crystal, method, remark, electron barrier [eV], hole barrier [eV]
Im-3m Nb(110) on Fd-3m MgAl2O4(110), r2SCAN+rVV10 with HSE06 band edges, this method failed a lab check: a barrier's change between two metals on one substrate, 2.45, 4.82